First-principles data

wurtzite AlN, pair made of an Y-on-Al substitution and interstitial N, charge +1, spin 1, about C1 symmetry, nucleus: N with 1 N at 1.25 Å, 2 Al at 1.88 to 1.95 Å and 1 Y at 2.39 Å, part of the defect, 1.25 Å from the atom with the most spin
functional: r²SCAN on HSE06 geometries
C_Q(¹⁴N): 1.23 MHz
spin-up minus spin-down electron count in the atom's Voronoi cell: 0.673 electrons